1. thermal ALD of NiSi on Ni/Si-terminated NiSi(111) from Ni(EtCp)2, then SiCl4, then H2, doses: 10 Pa for 2 s then 100 Pa for 10 s then 100 Pa for 10 s, with 5 s purges: a mean-field microkinetic model on rev-vdW-DF2 (worse than guessing on published processes) (remark: this model missed its lab check; growth from the precursor alone may be false; the model has no sink for the precursor's carbon, so any that stays limits growth; unlimited, CVD-like growth from an endless supply of gas, off the film's composition, with solid C favoured) net Ni growth per cycle at 400 °C 3.1 atoms/nm², net Si growth per cycle at 400 °C 0.00 atoms/nm²
2. thermal ALD of NiSi2 from bis(ethylcyclopentadienyl)nickel with subsequent SiH3N(CH3)2 doses, on the (111) face of NiSi2 terminated by Si, doses: 10 Pa for 2 s then 100 Pa for 10 s, with 5 s purges: a mean-field microkinetic model on rev-vdW-DF2 (worse than guessing on published processes) (remark: this model missed its lab check; growth from the precursor alone may be false; the model has no sink for the precursor's carbon, so any that stays limits growth; saturation is unsure, as dense layers rebuild the surface; self-limited growth) net Ni growth per cycle at 100 °C 0.28 atoms/nm², net Si growth per cycle at 100 °C 0.56 atoms/nm², net Ni growth per cycle at 200 °C 12 atoms/nm², net Si growth per cycle at 200 °C 23 atoms/nm²
3. thermal ALD of nickel films on the Ni(111) substrate by sequential exposures to [Ni(acac)2] and Si2H6, doses: 10 Pa for 2 s then 100 Pa for 10 s, with 5 s purges, acac: acetylacetonate: a mean-field microkinetic model on optB88-vdW//rev-vdW-DF2 (worse than guessing on published processes) (remark: this model missed its lab check; the model has no sink for the precursor's carbon, so any that stays limits growth; no growth of Ni, with solid SiC favoured; that may be false, as this functional puts deposition too far uphill) net Ni growth per cycle at 100 °C 0.00 atoms/nm², net Ni growth per cycle at 200 °C 0.00 atoms/nm², net Ni growth per cycle at 300 °C 0.00 atoms/nm², net Ni growth per cycle at 400 °C 0.00 atoms/nm²